Calculated properties

| Compound | Symmetry | Case | Theory | Remark | IP [eV] | measured |
|---|---|---|---|---|---|---|
| fergusonite yttrium orthoniobate | No. 15 | (110)-oriented surface, 4.8 Å thin film | HSE06@PBE | - | 7.4 | - |
| Hf₂SnS₆ | - | 2D sheet | PBEsol | - | 6.5 | - |
| rutile tin(IV) oxide | No. 136 | (001)-oriented surface, 4.8 Å thin film | LDA | - | 6.4 | SnO2 (P42/mnm): ionisation energy 8.6 eV |
| trigonal B₂NP | No. 156 | (11-20)-oriented surface, 5.8 Å thin film | HSE06@PBE | - | 5.7 | - |
| aluminum(III) oxide | - | slab cut parallel to the (100) plane, roughly 12 angstroms thick | HSE06@PBE | - | 8.3 | - |
| trigonal InGa₃As₂Sb₂ | No. 156 | (11-20)-oriented surface, 10.7 Å thin film | r2SCAN+D3(BJ) | - | 4.9 | - |
| rhombohedral GaInPSb | No. 160 | (11-20)-oriented surface, 6.4 Å thin film | PBEsol | - | 4.9 | - |
| layered hexagonal aluminium nitride | No. 194 | (10-10)-oriented surface, 5.7 Å thin film | PBE | - | 5.0 | AlN (P63mc): ionisation energy 9.5 eV (air-exposed epitaxial film, unchanged after sputter and anneal, synchrotron ARUPS) |
| CdZnO₂ | - | slab cut parallel to the (11-20) plane, around 8 Å in thickness, indices relative to the ordered structure's axes, outermost Cd exchanged for Hg | PBEsol | - | 6.1 | - |
| monoclinic HfSSe | No. 12 | 2D sheet, 1L | LDA | - | 5.9 | - |
| Bi4PO4Cl | C2/m | (010) surface, 7.8 Å film | PBE | - | 4.5 | - |
| molybdenum(IV) selenide | - | P on the Se site (PSe) in a sheet, 7.14% P doping | PBE0@PBE | - | 5.8 | - |
| rhombohedral In₃Ga₂PAs₄ | No. 160 | (11-20)-oriented surface, 8.4 Å thin film | vdW-DF | - | 5.0 | - |
| rhombohedral diantimony tritelluride | No. 166 | 2D sheet, 1L | HSE06 | - | 5.1 | - |
| rhombohedral GeBiInTe₄ | No. 160 | 2D sheet, 1L | optB88-vdW | doubtful | 5.5 | - |
| rhombohedral GaAlSb₂ | No. 160 | (11-20)-oriented surface, 4.3 Å thin film | PBE | - | 4.8 | - |